Computed values

(NF4)(BrF4) [I-4] was studied in r²SCAN+D4, where its volume equals 16.5 Å³/atom. Within r²SCAN+rVV10, elpasolite Cs2NaBiBr6 is found to have a hole mass in the heaviest direction of 2.35 mₑ, a holes' distance to the next band at their edge of 0.55 eV, an electrons' least distance to the next band, among the states near their edge of 0.91 eV, a holes' least distance to the next band, among the states near their edge of 0.21 eV, a mean mass of the heavier carrier of 2.35 mₑ and a ratio of the heavier carrier's mean mass to the lighter one's of 5.00.